the gas-phase dissociative electron attachment e⁻ + TaF2(NH2) → TaF2 + NH2⁻ by r2SCAN-D4//ωB97X-D3(BJ) (remark: not checked against measurements; a ground state's spin is unsure) → thermochemical threshold energy at 0 K 3.75 eV
formation of the AsH₃⁺/AlCl₂⁻ ion pair in electron collisions with free AlCl₂(AsH₃) molecules by ωB97M-V//ωB97X-D3(BJ) (remark: not checked against measurements) → thermochemical threshold energy at 0 K 7.64 eV